Calculated properties

[r2SCAN+U] CaCu2O4 in I41/a: shear modulus = 59 GPa, Young's modulus = 153 GPa
[DFT-r2SCAN] CaBe2Ge2-type YIr2Si2: shear modulus = 71 GPa, Young's modulus = 190 GPa
[DFT-r2SCAN] Zn2GaTaN4 in I-42m: shear modulus = 73 GPa, Young's modulus = 193 GPa
[DFT-r2SCAN] Ti9Re7Ni2 in P-31m: shear modulus = 96 GPa, Young's modulus = 251 GPa
[DFT-r2SCAN] Ti2AlSi2 in Pmmn: shear modulus = 90 GPa, Young's modulus = 221 GPa
[DFT-r2SCAN] ScTi14Re5OsB18 in Amm2: shear modulus = 190 GPa, Young's modulus = 457 GPa
[DFT-r2SCAN] Ta3W in Immm: shear modulus = 81 GPa, Young's modulus = 217 GPa
[DFT-r2SCAN] perovskite-type YRh3B in Pm-3m: shear modulus = 93 GPa, Young's modulus = 240 GPa